Simulation summary

Ir-Pt compound IrPt3 in R-3m, rhombohedral / r2SCAN meta-GGA / interband ε2 at 0.5 eV 234 / interband ε2 at 0.75 eV 103 / interband ε2 at 1 eV 58 / interband ε2 at 1.25 eV 40 / interband ε2 at 1.5 eV 30 / interband ε2 at 2 eV 24
hP12-WB2 in P6_3/mmc, hexagonal / r2SCAN meta-GGA / interband ε2 at 0.5 eV 44 / interband ε2 at 0.75 eV 71 / interband ε2 at 1 eV 59 / interband ε2 at 1.25 eV 32 / interband ε2 at 1.5 eV 22 / interband ε2 at 2 eV 14